First-principles data

formula & space group & case & theory & remark & result \\
\hline
YLuGe2 & Pmma & 1 + 1 superlattice & DFT-r2SCAN & - & calculated energy band gap 0.0 eV \\
Zn4S2SeTe & I-4, #82 & - & DFT-HSE06 & - & median optical transition energy E_med 6.624 eV \\
MgYCuAs2 & P3m1, #156 & - & HSE12s & - & calculated energy band gap 0.8 eV \\
Hg2ZnCdS4 & Pm & 2 + 2 superlattice & PET-MAD-S 1.6 (machine-learned potential) & - & bulk modulus 60 GPa \\
Al2SbAs & Cmmm & 3 + 3 superlattice & r²SCAN+D4 & - & threshold energy for strong absorption (10 per micrometer) 2.706 eV; reflectance at 589 nm 31.62 %; refractive index at 589 nm 3.568; extinction coefficient at 589 nm 0.077; refractive index at 193 nm 1.005; extinction coefficient at 193 nm 2.505 \\
TaIr2 & Cmmm, #65 & - & DFT-PBEsol & - & average volume per atom 15 Å^3/atom \\
TaAgCu2 & I4/mmm, #139 & - & SevenNet-0 (machine-learned potential) & - & average volume per atom 14 Å^3/atom \\
Co2CuAl2 & I4mm, #107 & - & r²SCAN+rVV10 & doubtful: it includes the strain energy of another functional's geometry & ΔH_f -0.3 eV per atom \\